First-principles data

According to DFT-LDA, a sheet of NbW2S6 [Cm] (2 layers) has a work function Φ of 6.04 eV. At the DFT (PBE) level, Pt2NiCuAl4 [C2] shows a density of electronic states g(E) within roughly 0.4 eV on either side of the Fermi level of 0.300 states/eV per atom. According to DFT (PBE), a (11-20) film of GaP (about 8 Å thick, with N for the outermost P) has a mean NN distance of 2.041 Å, a thickness between the outermost atoms of 4.681 Å and a nearest-neighbour distance from a substitution site to the rest of the slab of 1.917 Å. According to DFT-LDA, Pt2B [P63/mmc] has a density of electronic states g(E) within roughly 0.4 eV on either side of the Fermi level of 0.525 states/eV per atom. At the DFT (PBEsol) level, PtNi3(110) [P4/mmm] (7.4 Å thick layer) shows a density of electronic states g(E) within roughly 0.2 eV on either side of the Fermi level of 1.744 states/eV per atom, a near-E_F spin polarization of -66.12 % and a largest atomic spin magnetic moment of 0.780 μB. At the DFT (PBEsol) level, CoAgCu(11-20) [P3m1] (6.6 Å thick layer) (remark: not the ground state) shows a magnetization M of 0.58 Bohr magnetons per atom. According to PW91, B1 MgSe(001) (8.2 Å thick layer) has a VBM depth below vacuum of 5.35 eV. According to r2SCAN+D3(BJ)-ATM, Ti3F6Br2Cl4 [C2/m] has an average volume per atom of 23.3 Å^3/atom. According to DFT-LDA, M'-YTaO4 has an average bond length from Y to its 8 closest atoms of 2.329 Å. At the PBE+D3(BJ) level, the neutral v_Sn defect in NbSnS4 [P2/m] (24 atoms per supercell) shows a mean outward NN displacement Δr around the defect of -0.020 Å and a largest displacement of a host atom of 0.280 Å. At the DFT (PBEsol) level, CdAlGaS4 [C2] shows an average volume per atom of 22.1 Å^3/atom. At the DFT (PBEsol) level, SnGeSSe(11-20) [R3m] (8.0 Å thick layer) shows a surface energy σ of 0.28 J/m^2. At the r2SCAN meta-GGA level, the neutral v_Se defect (site 3 of 3) in Zr4S2Se3Te3 [P3m1] (48-atom supercell, referenced to the pure elements) (remark: doubtful: it includes the strain energy of another functional's geometry) shows a defect formation enthalpy ΔH_f of 2.45 eV. At the DFT-LDA level, Na2FeCoF6 [C2/m] shows an a-axis lattice constant of 10.04 Å, a cell parameter along the b axis of 2.886 Å and a c of 7.286 Å. At the DFT (PBEsol) level, PbCrO4(010) [Cmmm] (10.1 Å thick layer) shows a mean NN distance of 1.945 Å, a film thickness (nucleus to nucleus) of 8.943 Å and a minimum nearest-neighbour distance of 1.828 Å. At the DFT (PBEsol) level, the neutral v_Te defect (next to 1 Bi and 2 Sb) in a sheet of BiSbTe3 (20 atoms per supercell) (remark: doubtful) shows an electron affinity of 4.43 eV.